Calculated properties

CdI2-type SiS$_{2}$, +2.25% [11$\bar{2}$0] uniaxial strain, lateral dimensions fixed; r2SCAN+D3(BJ); average nearest-neighbor distance: 2.291 Å; shortest S–neighbor distance in the first coordination shell: 2.291 Å; longest S bond length in the first coordination shell: 2.323 Å
CdV$_{2}$Te$_{4}$ (No. 12), lattice fixed to that of MgV$_{2}$Te$_{4}$; MACE-MPA-0 (machine-learned potential); softest optical mode frequency at q = 0 (negative if unstable): 47.23 cm⁻¹
FeCoAl$_{2}$ (No. 225), at p = 10 GPa; BEEF-vdW (remark: without LO-TO splitting); highest phonon wavenumber at q = 0 (without LO–TO splitting): 389 cm⁻¹
stannite-type Cu$_{2}$CdSnTe$_{4}$; r2SCAN+D3(BJ); theoretical bandgap: 0.2 eV